DFT results

[PBE0-D3(BJ)//ωB97X-D3(BJ)] MoO + Br channel of gas-phase MoOBr dissociation (remark: not checked against measurements): bond cleavage energy at 0 K = 4.06 eV
[RPBE//rev-vdW-DF2] the reaction Ti(CH3CH(CH3)O)3(NH2)* → Ti(CH3CH(CH3)O)3(NH)* + H* on N/Ti-terminated TiN(100) (remark: this method puts whole depositions too far uphill): energy of reaction with all species adsorbed separately = 0.86 eV
[r2SCAN+rVV10 on rescaled r2SCAN geometries] AlTi (space group P4/mmm), O at a vacancy trap on the Al sublattice, 1 Al and 4 Ti around O, with one Ti hop giving V_Ti + Ti_Al (remark: not checked against measurements; run without spin, though r2SCAN would give the crystal moments): binding energy of interstitial oxygen to the vacancy excluding ZPE (positive for attraction) = 1.47 eV, O–vacancy binding energy (relative to interstitial O, positive for attraction, with r2SCAN ZPE correction) = 1.48 eV
[r2SCAN-D4//ωB97X-D3(BJ)] gas-phase dissociation GeF4(NCMe) → GeF3(NCMe) + F, NCMe: acetonitrile (remark: not checked against measurements): bond cleavage energy at 0 K = 5.14 eV
[rev-vdW-DF2] reaction Me-amd* + O* → CH3NC(CH3)NCH2* + OH* on Ru(10-11), Me-amd: N,N'-dimethylacetamidinate (remark: not checked against measurements): energy of reaction with all species adsorbed separately = 0.26 eV
[r2SCAN-D4//ωB97X-D3(BJ)] the gas-phase dissociative electron attachment e⁻ + Cu(hfac) → Cu + hfac⁻, hfac: hexafluoroacetylacetonato (remark: not checked against measurements): thermodynamic threshold energy at 0 K = -0.20 eV
[ωB97X-D3(BJ)] the gas-phase reaction Si(CH3)2(N(CH3)2)2 + SiH3OH → Si(CH3)2(OSiH3)(N(CH3)2) + HN(CH3)2, second reactant: a molecular model of a lone silanol, in its smallest model; surface modeled: silica: bond length r(Si–N) (reactant 1, reacting bond) = 1.73 Å, Mayer bond order in reactant 1 of the Si–N bond involved in the reaction = 1.09, q_Hirshfeld(Si) in the first reactant = 0.43 e, length of the reacting H–O bond in the second reactant = 0.96 Å, Mayer bond order of the reacting H-O bond in the second reactant = 0.94
[RPBE on r2SCAN geometries] Ta (space group Im-3m), silicon impurity atoms dissolved (remark: the same calculation in r2SCAN missed its lab check on differences between solutes): equilibrium activation enthalpy of vacancy-assisted diffusion, with its most stable site as the zero of energy = 3.26 eV